DFT results

| Formula | Space group | System | Theory | Remark | Result |
|---|---|---|---|---|---|
| B2 RuSi | - | at 6 GPa | PW91 | doubtful | density of states within about 0.2 eV of the Fermi level 0.113 states/eV per atom |
| hexagonal VMoTe<sub>4</sub> | P-6m2 | +1.5% biaxial strain in the (0001) plane, other dimensions held | rev-vdW-DF2 | - | density of states within about 0.2 eV of the Fermi level 0.288 states/eV per atom; spin polarisation near the Fermi level -36.04 %; largest spin moment on one atom 0.892 μB; energy relative to the unstrained cell 4.790 meV/atom; mean in-plane stress, positive in tension 2.000 GPa |
| Mg3PAs | Cmme | +2.4% uniaxial strain along [001] | PBEsol | - | lattice constant a 8.423 Å; lattice constant b 8.653 Å; lattice constant c 6.215 Å; density 2.622 g/cm³; mean distance to the nearest neighbour 2.616 Å; shortest distance from Mg to its first shell of neighbours 2.593 Å |
| rhombohedral BiRh<sub>2</sub>Zr<sub>2</sub>Sb | R3m | - | HSE06@PBE | - | calculated band gap 1.21 eV |
| rhombohedral Cd<sub>2</sub>Li<sub>2</sub>NAs | R3m | at 5 GPa | PBEsol | - | density of states within about 0.2 eV of the Fermi level 0.094 states/eV per atom |
| rhombohedral FeBiLaScO<sub>6</sub> | R3 | - | mBJ | - | net magnetic moment 0.50 μB/atom |
| trigonal SbVS<sub>4</sub> | P3m1 | - | PBEsol | - | density of states within about 0.2 eV of the Fermi level 0.496 states/eV per atom; spin polarisation near the Fermi level 43.00 %; largest spin moment on one atom 1.435 μB |
| delta′-NbN | P6<sub>3</sub>/mmc | +2% biaxial strain in the (0001) plane | PBEsol | - | lowest optical phonon at the zone centre (negative if imaginary) 154.6 cm⁻¹ |